DFT results

OH-terminated m-ZrO2(-111) (4.5 bridging OH nm⁻²), surface Zr atom (bonded to 7 O, and to O of the adsorbate; 1.2 Å below the adsorbate-free surface's top heavy atom) beside intact adsorbed tricarbonyl(1,3-cyclohexadiene)ruthenium, at a coverage of 0.75/nm²
functional: r2SCAN ΔSCF on r2SCAN+rVV10 geometries
remark: its lab check passed, but had no case like this; less sure for a transition metal in a compound
Zr 3d5/2 binding energy shift relative to the substrate peak: 0.51 eV
Zr 3d5/2 CLS in the initial-state approximation, relative to the substrate peak: 0.50 eV
final-state (screening) contribution to the Zr 3d5/2 binding energy shift from the substrate line: 0.01 eV